Task: estimate the r2SCAN+rVV10 result for a free-standing (-101) slab of monoclinic (P21/c) ZrO2 with 8 cation layers (with 3 NH3 taken up on each face per 35 Å² cell) (remark: not checked against measurements; some molecules are loosely bound and turn easily; sensitive to the arrangement of H).
Answer: (d_1,2 − d_bulk)/d_bulk for cation planes numbered from the face with higher E_vac -4.3 %, (d_2,3 − d_bulk)/d_bulk for cation planes numbered from the face with higher E_vac 2.7 %, (d_3,4 − d_bulk)/d_bulk for cation planes numbered from the face with higher E_vac 0.7 %, (d_4,5 − d_bulk)/d_bulk for cation planes numbered from the face with higher E_vac 0.3 %, (d_5,6 − d_bulk)/d_bulk for cation planes numbered from the face with higher E_vac 0.8 % and (d_6,7 − d_bulk)/d_bulk for cation planes numbered from the face with higher E_vac 1.5 %